First-principles data

Compound  Symmetry  System  Method  Result
ordered Ba2Mg0.5Zn0.5Bi2  #23  -  PBE0  theoretical bandgap energy 1.45 eV
Al2NiPd3Zr2  #156  neutral Ni-site vacancy (V_Ni), pure-element reservoirs, 32-atom supercell  GGA-PBEsol  formation energy E_f 2.08 eV
In3Pd2PtTi3  #189  -  HSE06  theoretical bandgap energy 0.00 eV
rutile GeO2  P42/mnm  Ta substituting for Ge, 1 in 8  r²SCAN  lattice parameter a 4.450 Å; c-axis length 2.932 Å; average bond length at the dopant site (6 nearest neighbors) 2.002 Å; change in cell volume per atom 3.960 %